Li(NH3)BH4 (Pnma): calculated and measured properties

Density. Calculations give 0.74 g/cm³ with r²SCAN+rVV10. Experiment gives 0.673 g/cm³ (powder).